First-principles data

According to HSE06+rVV10 on r2SCAN+rVV10 geometries, one Mg atom on unsupported monolayer h-BN with one missing B atom (where it lands, in a periodic sheet of 71 atoms) has an E_HOMO − E_vac (atom side) of -5.61 eV and a lowest unoccupied level relative to vacuum on the atom side of -4.72 eV.
At the r2SCAN+rVV10 level, a shorted capacitor of polar (Pca21) HfO2 (111) between W-ended WN(0001) electrodes (6 cation planes thick, NiAs-type WN strained to fit the film, abrupt single-domain model, polarization counted from cubic fluorite) (remark: not checked against measurements; the electrode is strained by up to 5.0%) shows an out-of-plane polarisation at the film centre normalised to the bulk value of 122 %.
At the ωB97M-V//PBE0-D3(BJ) level, the gas-phase reaction SnEt2 → SnHEt + C2H4 (remark: not checked against measurements; the saddle lies below the separated products) shows a ΔH‡_298K for a single step of 86.1 kJ/mol, a ΔG‡ (298 K, 1 bar), one step of 89 kJ/mol, a ΔG‡ (500 K, 1 bar), one step of 89 kJ/mol and a ΔG‡ (700 K, 1 bar), one step of 89 kJ/mol.
According to HSE06 on r2SCAN geometries, an O atom (bonded to 1 In, 1 Ga and 1 Zn; 2.56 Å from the defect) at an O vacancy holding one H (charge -1; as H on metal; the missing O was bonded to 1 In, 1 Ga and 1 Zn; nearest metals In at 1.5 Å, Ga at 1.7 Å, Zn at 1.9 Å, Zn at 3.4 Å and Zn at 3.4 Å) in InGaZnO4 (amorphous, low density, 5.24 g/cm³) (remark: such values missed their lab check; a learned potential made the glass; metals trap two of the electrons, and in HSE06 such forms are almost never as stable as charge +1) has a ¹⁷O quadrupolar coupling constant C_Q of 5.05 MHz.
At the a mean-field microkinetic model on optB88-vdW//rev-vdW-DF2 (worse than guessing on published processes) level, thermal ALD of Ru on Ru(0001) from Ru(C2H5)Cp(CO)2, then (CH3)2NNH2 (doses: 10 Pa for 2 s then 100 Pa for 10 s, with 5 s purges) (remark: this model missed its lab check; the model has no sink for the precursor's carbon, so any that stays limits growth; no growth of Ru, with solid C favoured; that may be false, as this functional puts deposition too far uphill) shows a net Ru growth per cycle at 100 °C of 0.00 atoms/nm², a net Ru growth per cycle at 200 °C of 0.00 atoms/nm² and a net Ru growth per cycle at 300 °C of 0.00 atoms/nm².
At the one-shot HSE06 on r2SCAN+rVV10 orbitals and geometries level, a free-standing brookite TiO2(100) slab with 8 cation layers (indexed on a 9.2 × 5.4 × 5.1 Å cell, bare) (remark: not checked against measurements; one-shot gaps come out too wide in this compound; the k-mesh can miss a band edge) shows an electron affinity E_vac − E_C (bulk E_C, avg. of both faces) of 4.46 eV.
At the HSE level, Cr(Ga) in beta-Ga2O3 (C2/m, No. 12) (on the Ga site with 6 O neighbours at a mean 2.00 Å, net spin 2 μB at charge +1 and 3 μB at charge 0) (remark: such values missed their lab check) shows a relaxation energy in charge state +1, from the equilibrium geometry of charge state 0 of 0.92 eV, a dimensionless Huang–Rhys coupling constant S for the defect relaxing in charge state +1 from its charge 0 geometry of 15, an effective vibrational quantum ħΩ at charge +1 along the generalized coordinate Q between charge states +1 and 0 of 56 meV, a relaxation energy in charge state 0, from the equilibrium geometry of charge state +1 of 0.97 eV, a dimensionless Huang–Rhys coupling constant S for the defect relaxing in charge state 0 from its charge +1 geometry of 16 and an effective vibrational quantum ħΩ at charge 0 along the generalized coordinate Q between charge states +1 and 0 of 56 meV.
At the transition-state theory on r2SCAN+rVV10 level, the reaction O-H* + AlMe2(OiPr) → O-AlMe2* + iPrOH (AlMe2(OiPr) = isopropoxodimethylaluminium) at a full inhibitor layer of bis(dimethylamino)dimethylsilane (bound by SiMe2(NMe2)2 + H* → SiC4H12N* + C2H7N; 1.8 per nm²), less one molecule per cell, on amorphous Al2O3 with 7.2 OH/nm² (1.11 nm² cell, gas at 10 Pa) (remark: not checked against measurements; one patch of a glass that a learned potential made; the slab has a lower form; with estimated vibrations) shows a log10(A / s⁻¹) for the reaction from the adsorbed state at 250 °C of 13.9 and a log10 of the first-order rate constant for reaction of the adsorbed species, in s⁻¹, at 250 °C of 6.1.